HSE06 hybrid DFT gives monoclinic AgClCoCs2I5 (Cm) a cell volume per atom of 40 Å³ per atom. HSE06 hybrid DFT predicts that a neutral Li interstitial (Li_i) in rhombohedral As3B5PSb (R3m) (40-atom cell) has a calculated widest gap in the density of states around EF of 1.228 eV and a calculated electronic gap between occupied and empty levels of 0.000 eV. HSE06 hybrid DFT gives a tetragonal AuPtSn2Sr(100) slab (P4/nmm) (7.0 Å film) (remark: doubtful) a density of states N(E) averaged over approximately EF ± 0.2 eV of 0.404 states/eV per atom. PET-OMat-S (machine-learned potential) predicts that orthorhombic LaMn2NSi (Cmcm) (remark: not the ground state; without LO-TO splitting) has a maximum zone-center phonon frequency (no LO-TO splitting) of 609 1/cm. EAM (force field) gives tetragonal Ni4Pd4Pt (I4/mmm) a B0 of 173 GPa. HISS gives the (11-20) surface of Mg2CdHgTe4 (P3m1) (6.9 Å film) a calculated band gap of 2.8 eV. OFR2 gives a neutral Ni interstitial in Ir3PtNi4Si8 (Pm) (32-atom cell) a density of states N(E) averaged over approximately EF ± 0.4 eV of 0.251 states/eV per atom. vdW-DF2 gives a tetragonal B2Fe2N3Y3(100) slab (I4/mmm) (5.1 Å film) an E_vac − EF of 3.7 eV.